Simulation summary

Within DFT (LDA), Ba2 Si6 Sr1 [R-3] is found to have a formation energy from the elements of -0.4 eV atom⁻¹.
Within DFT-r2SCAN, ZrNiP [P-6m2] is found to have a formation energy from the elements of -1.3 eV atom⁻¹.
Hg6S2Te3Se [P1] was studied in DFT (LDA), where its formation energy from the elements equals -0.2 eV atom⁻¹.
Mg3PdAl3Ge2 [P-62m] was studied in PET-MAD-S 1.6 (machine-learned potential), where its formation energy from the elements equals -0.4 eV atom⁻¹.
Within MS2, Ag1 Cu1 Si2 Y1 [I-4m2] is found to have a formation energy from the elements of -0.4 eV atom⁻¹.
Within DFT-HSE06, ordered Mg0.5Cd0.5GeAs2 [I-4] is found to have a formation energy from the elements of -0.3 eV atom⁻¹.
Within optB88-vdW, Hf1 Te6 Ti1 Zr1 [P312] is found to have a formation energy from the elements of -0.9 eV atom⁻¹.
Within DFT-r2SCAN, Ba2 Ga4 In1 Mg1 Zn2 [C222] is found to have a formation energy from the elements of -0.4 eV atom⁻¹.
Within rev-vdW-DF2, Co2 La1 Lu1 Si2 [Imma] (remark: doubtful: it includes the strain energy of another functional's geometry) is found to have a formation energy from the elements of -0.7 eV atom⁻¹.
Within r2SCAN-L, Mg1 Sc1 Zr1 [P4/nmm] is found to have a formation energy from the elements of 0.0 eV atom⁻¹.
Ca1 Mg1 Te2 [R-3m] was studied in DFT-r2SCAN, where its formation energy from the elements equals -1.4 eV atom⁻¹.
Within DFT (LDA), Ag1 Bi1 F2 S1 [Cmcm] (remark: doubtful: it relaxed to a cell whose proportions differ from the given one's by over 8%) is found to have a formation energy from the elements of -1.3 eV atom⁻¹.
Within optB88-vdW, Cu1 Ga2 Zr1 [P4/nmm] is found to have a formation energy from the elements of -0.3 eV atom⁻¹.
CdZn4O5 [R3m] was studied in DFT-r2SCAN, where its formation energy from the elements equals -1.5 eV atom⁻¹.
Within PET-MAD-S 1.6 (machine-learned potential), Rb2NaInI3Cl [Pm] is found to have a formation energy from the elements of -1.5 eV atom⁻¹.
C3 O1 V4 [Cmmm] was studied in DFT-HSE06, where its formation energy from the elements equals -0.9 eV atom⁻¹.